Calculated properties

At the r2SCAN meta-GGA level, Mg₅Rh₂ (#194) shows a mass per unit volume of 4.29 g/cm3, a formation energy ΔE_cp relative to the most competing phases of 10 meV atom⁻¹, a cohesive energy per atom of 3.15 eV per atom and an electronic DOS g(E_F) of 0.34 per eV per atom.
According to r2SCAN meta-GGA, Gd₂BiN (#129) has a mass per unit volume of 9.22 g/cm3, a formation energy ΔE_cp relative to the most competing phases of 5 meV atom⁻¹, a cohesive energy per atom of 5.21 eV per atom and an electronic DOS g(E_F) of 0.07 per eV per atom.